Calculated properties

* WMo, (001) film, about 9 Å thick ({110} on the underlying cubic axes): GGA-PBEsol work function 4.80 eV
* Sb2SeTe2 (R3m, rhombohedral), two-dimensional crystal, 2-layer stack: vdW-DF-C09 (remark: doubtful) ionization energy 5.60 eV
* LuZr (Cm, monoclinic), (010) surface plane, t_film = 4.9 Å: GGA-PBEsol mean distance to the nearest neighbour 3.032 Å, distance between the film's outermost nuclei 3.693 Å, shortest distance between two atoms 2.896 Å
* CoNiAl2 (P2_1, monoclinic): MEAM (force field) shear modulus (Hill average) 53.14 GPa, Young's modulus (Hill average) 141.7 GPa, Poisson's ratio (Hill average) 0.333, longitudinal speed of sound in a polycrystal 6.096 km/s, transverse speed of sound in a polycrystal 3.050 km/s, elastic Debye temperature 439.2 K